DFT results

When Np2O2BrCl (P4mm) is calculated with r2SCAN, the effective density of states in the valence band at 300 K is 4.9e+20 cm⁻³ and the ΔE to next VB (same spin) is 0.00 eV. When Ba(O₂)₃ (C2/c, monoclinic) is calculated with r2SCAN, the effective density of states in the valence band at 300 K is 3.8e+19 cm⁻³, the ΔE to next VB (same spin) is 0.27 eV and the energy separation between the spin-up and spin-down valence-band maxima is 0.74 eV. We ran r2SCAN on K4Np3MoO12 (Im-3m) and found that its effective density of states in the valence band at 300 K is 4.9e+20 cm⁻³, its ΔE to next VB (same spin) is 0.02 eV and its energy separation between the spin-up and spin-down valence-band maxima is 0.09 eV. We ran r2SCAN+rVV10 on RbAgNpCl₆ (P3̄1c, trigonal) and found that its effective density of states in the valence band at 300 K is 4.4e+20 cm⁻³, its ΔE to next VB (same spin) is 0.00 eV and its energy separation between the spin-up and spin-down valence-band maxima is 0.21 eV. When CsTlTcF6 (P42nm) is calculated with r2SCAN, the effective density of states in the valence band at 300 K is 1.8e+21 cm⁻³, the ΔE to next VB (same spin) is 0.00 eV and the energy separation between the spin-up and spin-down valence-band maxima is 1.96 eV. When C₈H₄CuN₂O₄ (Pnma, orthorhombic) is calculated with r2SCAN+rVV10, the effective density of states in the valence band at 300 K is 8.3e+20 cm⁻³ and the ΔE to next VB (same spin) is 0.00 eV. When CsGeVF₆ (P1, triclinic) is calculated with r2SCAN+U, the effective density of states in the valence band at 300 K is 1.6e+21 cm⁻³, the ΔE to next VB (same spin) is 0.13 eV and the energy separation between the spin-up and spin-down valence-band maxima is 1.83 eV. When Fe2(SO4)3 (P21/c) is calculated with r2SCAN+U, the effective density of states in the valence band at 300 K is 8.5e+20 cm⁻³, the ΔE to next VB (same spin) is 0.00 eV and the energy separation between the spin-up and spin-down valence-band maxima is 0.02 eV.